Computed values

| formula | space group | case | theory | remark | formation energy with Fermi level in mid gap [eV] |
|---|---|---|---|---|---|
| CdZnSe2 | P3m1, no. 156 | Se self-interstitial, at the allowed chemical potentials that minimize its formation energy | r²SCAN+rVV10 with HSE06 band edges | - | 1.31 |
| HgIn4P4S | R3m, no. 160 | vacant Hg site, at the allowed chemical potentials that minimize its formation energy | r²SCAN+rVV10 with HSE06 band edges | - | 2.10 |
| Cd4TeSeS2 | I-42m, no. 121 | In dopant on a Cd site, at the allowed chemical potentials that minimize its formation energy | r²SCAN+rVV10 with HSE06 band edges | - | -0.37 |
| Rb2AgNbS4 | Fddd, no. 70 | vacant Ag site, at the allowed chemical potentials that minimize its formation energy | r²SCAN+rVV10 with HSE06 band edges | - | 0.44 |
| half-Heusler yttrium platinum antimonide | - | Te dopant on a Sb site, at the allowed chemical potentials that minimize its formation energy | r²SCAN with HSE06 band edges | further charges may be stable | 0.70 |
| Li6NBr3 | Ibca, no. 73 | vacant Li site, Wyckoff site 16f, x = 0.11, y = 0.11, z = 0.46, optimal growth conditions for forming this defect | r²SCAN with HSE06 band edges | - | 1.75 |
| BaSrCu2Se2F2 | P4mm, no. 99 | vacant Se site, 1a site at x = 0, y = 0, z = 0.5, growth conditions giving the lowest defect formation energy | r²SCAN with HSE06 band edges | - | 2.35 |
| MgZn7O8 | P3m1, no. 156 | Al dopant on a Mg site, at the allowed chemical potentials that minimize its formation energy | r²SCAN with HSE06 band edges | - | -1.10 |
| barium calcium carbonate | P21/m, no. 11 | F dopant on an O site, 2e site at (0.64, 0.25, 0.51), most favorable growth conditions for the defect | r²SCAN with HSE06 band edges | further charges may be stable | 2.44 |
| 4H-germanium | - | As substitutional, defect at 4f (1/3, 2/3, 0.16), optimal synthesis conditions for its formation | r²SCAN with HSE06 band edges | - | 0.58 |
| Na3SiSe4 | P21/c, no. 14 | interstitial H atom, at the allowed chemical potentials that minimize its formation energy | r²SCAN+rVV10 with HSE06 band edges | - | 0.80 |
| beta-vanadium pentoxide | - | F dopant on an O site, Wyckoff position 2e at (0.68, 0.25, 0.0), chemical potentials fixed by the host's decomposition products | r²SCAN+rVV10 with HSE06 band edges | further charges may be stable | -0.49 |